First-principles data

PBEsol on r²SCAN geometries gives Mg diffusion by exchange with a vacancy in V2N (divanadium nitride) (P-31m) (V-site substitutional–vacancy pair, vacancy also on the V site) (remark: not checked against measurements) a solute–vacancy binding energy (positive = attractive) of 0.28 eV.
RPBE on r²SCAN geometries predicts that Os diffusion by exchange with a vacancy in MoC (molybdenum monocarbide) (P-6m2) (substituting for Mo, as a complex with a vacant Mo site) (remark: not checked against measurements) has a solute–vacancy binding energy (positive = attractive) of 0.29 eV.
r²SCAN predicts that Fe diffusion by exchange with a vacancy in ZrB2 (zirconium diboride) (P6/mmm) (substituting for Zr, as a complex with a vacant Zr site) (remark: not checked against measurements; may not be converged with the cell's size) has a solute–vacancy binding energy (positive = attractive) of 0.00 eV.
optB86b-vdW on r²SCAN geometries gives K migration by the vacancy mechanism in RuSi (Pm-3m) (on Ru's site, paired with a vacancy of Ru) (remark: not checked against measurements; may not be converged with the cell's size) a solute–vacancy binding energy (positive = attractive) of 0.35 eV.
PBEsol on r²SCAN geometries predicts that W diffusion by exchange with a vacancy in TiAl3 (titanium trialuminide) (I4/mmm) (starting from an W_Al–V_Al pair, whose minimum-energy arrangement puts W on the Ti sublattice) (remark: not checked against measurements; a lower, disordered structure isn't counted; the host rearranges differently round the pair and the lone vacancy) has a solute–vacancy binding energy (positive = attractive) of 0.59 eV.
RPBE on r²SCAN geometries predicts that Sn diffusion by exchange with a vacancy in Ti2AlC (P6_3/mmc) (substituting for Al, as a complex with a vacant Al site) (remark: not checked against measurements) has a solute–vacancy binding energy (positive = attractive) of 0.13 eV.
r²SCAN gives Cr diffusion by exchange with a vacancy in CoSi2 (cobalt disilicide) (Fm-3m) (substituting for Co, as a complex with a vacant Co site) (remark: not checked against measurements) a solute–vacancy binding energy (positive = attractive) of 1.13 eV.
PBEsol on r²SCAN geometries gives Os diffusion by exchange with a vacancy in RuAl (ruthenium aluminide) (Pm-3m) (substituting for Al, as a complex with a vacant Al site) (remark: not checked against measurements; the vacancy wasn't relaxed in its final electronic state; in the lowest pair an atom of Ru has filled the Al vacancy and left its own site empty) a solute–vacancy binding energy (positive = attractive) of 0.75 eV.
r²SCAN predicts that Sc diffusion by exchange with a vacancy in Nb4N3 (I4/mmm) (substituting for Nb, as a complex with a vacant Nb site) (remark: not checked against measurements) has a solute–vacancy binding energy (positive = attractive) of 0.09 eV.
PBEsol on r²SCAN geometries gives Bi diffusion by exchange with a vacancy in TiAlN2 (I4_1/amd) (ordered-alloy cell, substitutional defect at N as a complex with a N monovacancy) (remark: not checked against measurements) a solute–vacancy binding energy (positive = attractive) of 1.01 eV.
r²SCAN predicts that Pt diffusion by exchange with a vacancy in NbSi2 (niobium disilicide) (P6_222) (substituting for Si, as a complex with a vacant Si site) (remark: not checked against measurements) has a solute–vacancy binding energy (positive = attractive) of 0.52 eV.
optB86b-vdW on r²SCAN geometries gives Nb migration by the vacancy mechanism in WSi2 (I4/mmm) (on W's site, paired with a vacancy of W) (remark: not checked against measurements; may not be converged with the cell's size; a structure wasn't relaxed in its final electronic state) a solute–vacancy binding energy (positive = attractive) of 0.01 eV.
PBEsol on r²SCAN geometries gives Mo diffusion by exchange with a vacancy in OsAl (Pm-3m) (starting from an Mo_Os–V_Os pair, whose minimum-energy arrangement puts Mo on the Al sublattice) (remark: not checked against measurements; the host rearranges differently round the pair and the lone vacancy) a solute–vacancy binding energy (positive = attractive) of 0.43 eV.
r²SCAN predicts that Au diffusion by exchange with a vacancy in WC (tungsten carbide) (P-6m2) (substituting for C, as a complex with a vacant C site) (remark: not checked against measurements; the host rearranges differently round the pair and the lone vacancy) has a solute–vacancy binding energy (positive = attractive) of 0.85 eV.
r²SCAN predicts that Pd diffusion by exchange with a vacancy in Ni3Si (trinickel silicide) (Pm-3m) (substituting for Ni, as a complex with a vacant Ni site) (remark: not checked against measurements) has a solute–vacancy binding energy (positive = attractive) of 0.23 eV.
PBEsol on r²SCAN geometries gives Nb diffusion by exchange with a vacancy in V2AlC (vanadium aluminum carbide) (P6_3/mmc) (substituting for Al, as a complex with a vacant Al site) (remark: not checked against measurements) a solute–vacancy binding energy (positive = attractive) of -0.01 eV.
PBEsol on r²SCAN geometries predicts that Y migration by the vacancy mechanism in MoSi2 (I4/mmm) (on Mo's site, paired with a vacancy of Mo) (remark: not checked against measurements; may not be converged with the cell's size) has a solute–vacancy binding energy (positive = attractive) of 0.32 eV.
PBEsol on r²SCAN geometries predicts that Na diffusion by exchange with a vacancy in TaB2 (tantalum diboride) (P6/mmm) (substituting for Ta, as a complex with a vacant Ta site) (remark: not checked against measurements; a structure wasn't relaxed in its final electronic state) has a solute–vacancy binding energy (positive = attractive) of -0.01 eV.
PBEsol on r²SCAN geometries predicts that Ge diffusion by exchange with a vacancy in ZrN (zirconium nitride) (Fm-3m) (substituting for N, as a complex with a vacant N site) (remark: not checked against measurements) has a solute–vacancy binding energy (positive = attractive) of 0.14 eV.
RPBE on r²SCAN geometries predicts that K diffusion by exchange with a vacancy in HfB2 (hafnium diboride) (P6/mmm) (substituting for Hf, as a complex with a vacant Hf site) (remark: not checked against measurements; may not be converged with the cell's size) has a solute–vacancy binding energy (positive = attractive) of -0.48 eV.
optB86b-vdW on r²SCAN geometries gives Os migration by the vacancy mechanism in NbC (Fm-3m) (on C's site, paired with a vacancy of C) (remark: not checked against measurements) a solute–vacancy binding energy (positive = attractive) of 0.02 eV.
r²SCAN gives Ca diffusion by exchange with a vacancy in PtAl2 (platinum dialuminide) (Fm-3m) (substituting for Al, as a complex with a vacant Al site) (remark: not checked against measurements) a solute–vacancy binding energy (positive = attractive) of 0.80 eV.
RPBE on r²SCAN geometries predicts that vanadium diffusion by exchange with a vacancy in CuAl2 (copper dialuminide) (I4/mcm) (substituting for Al, as a complex with a vacant Al site) (remark: not checked against measurements) has a solute–vacancy binding energy (positive = attractive) of 0.58 eV.
optB86b-vdW on r²SCAN geometries predicts that Ni diffusion by exchange with a vacancy in ZrC (zirconium carbide) (Fm-3m) (substituting for C, as a complex with a vacant C site) (remark: not checked against measurements) has a solute–vacancy binding energy (positive = attractive) of 0.16 eV.
RPBE on r²SCAN geometries gives vanadium diffusion by exchange with a vacancy in ScAl (Pm-3m) (substituting for Al, as a complex with a vacant Al site) (remark: not checked against measurements) a solute–vacancy binding energy (positive = attractive) of -0.06 eV.
r²SCAN gives Y diffusion by exchange with a vacancy in TaN (tantalum nitride) (P-6m2) (substituting for Ta, as a complex with a vacant Ta site) (remark: not checked against measurements) a solute–vacancy binding energy (positive = attractive) of 0.95 eV.
PBEsol on r²SCAN geometries gives Os diffusion by exchange with a vacancy in Ti3SiC2 (titanium silicon carbide) (P6_3/mmc) (substituting for Si, as a complex with a vacant Si site) (remark: not checked against measurements; the host rearranges differently round the pair and the lone vacancy) a solute–vacancy binding energy (positive = attractive) of 0.07 eV.
optB86b-vdW on r²SCAN geometries gives Co diffusion by exchange with a vacancy in TiSi2 (titanium disilicide) (Fddd) (initial configuration Co on Si site plus V(Si), ground-state pair has Co shifted to the Ti site, cell axes ordered a < b < c) (remark: not checked against measurements; the host rearranges differently round the pair and the lone vacancy) a solute–vacancy binding energy (positive = attractive) of 0.79 eV.
PBEsol on r²SCAN geometries predicts that Pd diffusion by exchange with a vacancy in RuTi (Pm-3m) (substituting for Ti, as a complex with a vacant Ti site) (remark: not checked against measurements; may not be converged with the cell's size) has a solute–vacancy binding energy (positive = attractive) of -0.38 eV.
r²SCAN predicts that Rh diffusion by exchange with a vacancy in Mo2C (dimolybdenum carbide) (Pbcn) (substituting for Mo, with an Mo vacancy partner, cell setting a < c < b) (remark: not checked against measurements) has a solute–vacancy binding energy (positive = attractive) of 0.46 eV.
RPBE on r²SCAN geometries predicts that Mn diffusion by exchange with a vacancy in NbB2 (niobium diboride) (P6/mmm) (substituting for Nb, as a complex with a vacant Nb site) (remark: not checked against measurements) has a solute–vacancy binding energy (positive = attractive) of 0.00 eV.
optB86b-vdW on r²SCAN geometries gives Ni diffusion by exchange with a vacancy in AuAl2 (purple plague) (Fm-3m) (substituting for Al, as a complex with a vacant Al site) (remark: not checked against measurements) a solute–vacancy binding energy (positive = attractive) of 0.24 eV.